Rb2PaAt6 (Fm-3m) was studied in r²SCAN+rVV10, where its number of electrons in occupied 6p states per At atom equals 5.3 and its centre of gravity of the occupied At 6p states with respect to the top of the valence band equals -2.48 eV. Within r²SCAN+U, Rb2CuCoF6 (Cmmm) is found to have a number of electrons in occupied 4p states per Rb atom of 6.0, a centre of gravity of the occupied Rb 4p states with respect to the top of the valence band of -8.63 eV, a number of electrons in occupied 3d states per Cu atom of 9.1, a centre of gravity of the occupied Cu 3d states with respect to the top of the valence band of -2.01 eV, a number of electrons in occupied 3d states per Co atom of 7.1 and a centre of gravity of the occupied Co 3d states with respect to the top of the valence band of -2.24 eV. RbPb2NpBr8 (P2/m) was studied in r²SCAN+U, where its number of electrons in occupied 5f states per Np atom equals 4.2, its centre of gravity of the occupied Np 5f states with respect to the top of the valence band equals -0.36 eV, its number of electrons in occupied 4p states per Br atom equals 5.4 and its centre of gravity of the occupied Br 4p states with respect to the top of the valence band equals -2.22 eV. Rb2UO2Cl4 (C2/m) was studied in r²SCAN+rVV10, where its number of electrons in occupied 4p states per Rb atom equals 6.0, its centre of gravity of the occupied Rb 4p states with respect to the top of the valence band equals -8.47 eV, its number of electrons in occupied 6d states per U atom equals 1.8, its centre of gravity of the occupied U 6d states with respect to the top of the valence band equals -2.77 eV, its number of electrons in occupied 5f states per U atom equals 2.7 and its centre of gravity of the occupied U 5f states with respect to the top of the valence band equals -1.67 eV. Y5Ag2Sb (I4/mcm) was studied in r2SCAN, where its number of electrons in occupied 5p states per Sb atom equals 3.9 and its band center ε_5p − EF of occupied Sb states equals -3.09 eV. Within r2SCAN, MgHfZr (P4/nmm) is found to have a number of electrons in occupied 5d states per Hf atom of 3.0, a band center ε_5d − EF of occupied Hf states of -1.53 eV, a number of electrons in occupied 4d states per Zr atom of 3.3 and a band center ε_4d − EF of occupied Zr states of -1.37 eV. Within r2SCAN, Ti5MnRu6 (Immm) is found to have a number of electrons in occupied 3d states per Ti atom of 2.8, a band center ε_3d − EF of occupied Ti states of -2.54 eV, a number of electrons in occupied 3d states per Mn atom of 5.5, a band center ε_3d − EF of occupied Mn states of -2.82 eV, a number of electrons in occupied 4d states per Ru atom of 7.4 and a band center ε_4d − EF of occupied Ru states of -2.72 eV. Within r2SCAN, Na3ScSi2O7 (Pnma) is found to have a number of electrons in occupied 3d states per Sc atom of 1.2, a centre of gravity of the occupied Sc 3d states with respect to the top of the valence band of -2.78 eV, a number of electrons in occupied 3p states per Si atom of 0.9, a centre of gravity of the occupied Si 3p states with respect to the top of the valence band of -3.81 eV, a number of electrons in occupied 2p states per O atom of 5.2 and a centre of gravity of the occupied O 2p states with respect to the top of the valence band of -2.22 eV. Within r²SCAN+rVV10, C28H36N2O4S2 (P-1) is found to have a number of electrons in occupied 2p states per C atom of 2.8, a centre of gravity of the occupied C 2p states with respect to the top of the valence band of -4.77 eV, a number of electrons in occupied 1s states per H atom of 0.7, a centre of gravity of the occupied H 1s states with respect to the top of the valence band of -4.77 eV, a number of electrons in occupied 2p states per O atom of 4.6 and a centre of gravity of the occupied O 2p states with respect to the top of the valence band of -3.62 eV. Within r2SCAN, WMnRuAl (F-43m) is found to have a number of electrons in occupied 3p states per Al atom of 2.4 and a band center ε_3p − EF of occupied Al states of -3.84 eV. rutile-type calcium bromide was studied in r²SCAN+rVV10, where its number of electrons in occupied 4p states per Br atom equals 5.8 and its centre of gravity of the occupied Br 4p states with respect to the top of the valence band equals -1.36 eV. Within r2SCAN, BaCaCuS3 (C2/m) is found to have a number of electrons in occupied 5p states per Ba atom of 6.0, a band center ε_5p − EF of occupied Ba states of -12.23 eV, a number of electrons in occupied 3d states per Cu atom of 9.6, a band center ε_3d − EF of occupied Cu states of -2.43 eV, a number of electrons in occupied 3p states per S atom of 5.2 and a band center ε_3p − EF of occupied S states of -2.05 eV.